Computed values

1. diamond-cubic Ge, C_Ge–S_Ge complex, at the measured lattice, charge +1, spin 1/2, about C3v symmetry, nucleus: Ge with 4 Ge at 2.45 Å, 5.76 Å from the atom with the most spin, mean of 3 alike: HSE06 hybrid DFT (remark: the isotropic part lacks core polarization) principal ⁷³Ge hyperfine value (smallest in size) -2.58 MHz, principal ⁷³Ge hyperfine value (middle in size) -2.81 MHz, principal ⁷³Ge hyperfine value (largest in size) -5.39 MHz
2. zinc-blende SiGe (space group F-43m), Co on Si's site, an ordered alloy, charge 0, spin 1/2, about C3v symmetry, nucleus: Ge with 3 Si at 2.39 to 2.41 Å and 1 Co at 2.40 Å, 2.4 Å from the atom with the most spin, mean of 3 alike: HSE06 hybrid DFT (remark: may be spin-contaminated; the isotropic part lacks core polarization) principal ⁷³Ge hyperfine value (smallest in size) 13.6 MHz, principal ⁷³Ge hyperfine value (middle in size) 14.2 MHz, principal ⁷³Ge hyperfine value (largest in size) 44.5 MHz